We ran r2SCAN on tetragonal YScAl2 (P4/mmm) and found that its unscreened Drude plasma frequency ħω_p is 3.69 eV, its lowest bulk plasmon energy is 14.04 eV, its plasmonic FOM (−Re ε/Im ε) at 633 nm is 0.07, its solar absorptance of an opaque sample is 42 %, its light transmittance τv of a 10 nm layer is 17 % and its spectral width of the hyperbolic regime is 0.00 eV. When monoclinic C15H19NO3 (P2_1) is calculated with r2SCAN+rVV10, the average Bader charge of C is 0.22 e, the average Bader charge of H is 0.07 e, the average Bader charge of O is -1.18 e and the average Bader charge of N is -1.06 e. We ran r2SCAN on tetragonal Sr2PdAu3Zn4 (P-4m2) and found that its volume is 20.8 Å³ per atom. We ran r2SCAN on cubic NaSr4B3N6 (Im-3m) and found that its B-site field-gradient asymmetry parameter is 0.00, its magnitude of CQ(B) is 3.50 MHz, its position of the highest-frequency peak in the boron NQR spectrum is 1.75 MHz, its EFG Vzz (N) is -1.13 ×10²¹ V/m², its N-site field-gradient asymmetry parameter is 0.00 and its magnitude of CQ(N) is 0.557 MHz. We ran r2SCAN shifted to the HSE06 gap on monoclinic Pb2(SeO4)F2 (C2/c) and found that its direct optical absorption onset E_onset at 1 μm⁻¹ is 5.14 eV, its calculated E_onset − Eg is 0.48 eV, its direct optical absorption onset E_onset at 10 μm⁻¹ is 5.54 eV, its α at 589 nm (direct transitions only) is 0.00 per μm and its photovoltaic efficiency limit of a 0.5 μm film from direct optical transitions is 0.0 %. We ran r2SCAN+rVV10 on C2H10AlN (P21/c) and found that its avg. Bader vol. (N) is 11.4 Å^3, its avg. Bader vol. (H) is 9.0 Å^3, its avg. Bader vol. (Al) is 5.2 Å^3 and its avg. Bader vol. (C) is 9.4 Å^3. We ran r2SCAN on monoclinic Y5Ru2O12 (C2/m) and found that its elastic stiffness constant C11 is 325 GPa, its elastic stiffness constant C12 is 96.4 GPa, its elastic stiffness constant C13 is 123 GPa, its elastic stiffness constant C22 is 315 GPa, its elastic stiffness constant C23 is 92.7 GPa and its elastic stiffness constant C33 is 287 GPa. We ran r2SCAN on orthorhombic RhPt3Sn (Cmcm) and found that its per-atom electron population of the occupied Sn(5p) states is 2.6 and its centroid of the occupied Sn 5p PDOS (EF = 0) is -5.07 eV. When cuspidine (Ca4Si2O7F2) is calculated with r2SCAN, the me* is 0.54 m_0. We ran r2SCAN on Sc2Mg2Zn (Cmmm) and found that its heat of formation is -0.10 eV atom⁻¹. We ran r2SCAN on orthorhombic LaMn2Si3 (Cmcm) and found that its magnitude of CQ(Mn) is 34.0 MHz and its position of the highest-frequency peak in the manganese NQR spectrum is 9.82 MHz. When hexagonal V2GaC (P6_3/mmc) is calculated with r2SCAN, the reflectance at a wavelength of 450 nm is 52 %, the reflectance at a wavelength of 550 nm is 51 %, the reflectance at a wavelength of 633 nm is 48 % and the reflectance at a wavelength of 650 nm is 47 %.